DFT results

indium gallium oxide (amorphous, 2 In per 1 Ga), In atom (bonded to 5 O and 1 H; to 6 O without the defect; 2.08 Å from the defect) at an O vacancy holding two H (charge +2; as one H on metal and a hydroxyl; the missing O was bonded to 2 In and 1 Ga; nearest metals Ga at 1.9 Å, In at 2.2 Å, In at 2.2 Å, In at 3.4 Å and In at 3.7 Å); r2SCAN (remark: such values missed their lab check, which had only other elements; a learned potential made the glass); QCC C_Q for In-115 -203 MHz; asymmetry ηQ of the quadrupole coupling tensor 0.22
amorphous In-Zn oxide (In:Zn = 2:1), In atom (bonded to 5 O at 2.03 to 2.64 Å), defect-free, quenched sample 6; LAK on r²SCAN geometries (remark: such values missed their lab check, which had only other elements; a learned potential made the glass); QCC C_Q for In-115 -138 MHz